Computed values

crystal; space group; system; method; remark; isotropic hyperfine parameter a for ²⁷Al [MHz]; ²⁷Al dipolar hyperfine coupling b (A∥ = a_iso + 2b) [MHz]
wurtzite AlN; P63mc; Zn on Al's site next to interstitial H, charge +1, spin 1/2, about Cs symmetry, nucleus: Al with 4 N at 1.87 to 1.90 Å, 1.9 Å from the atom with the most spin, mean of 2 alike; HSE; the isotropic part lacks core polarization; -23.0; 0.84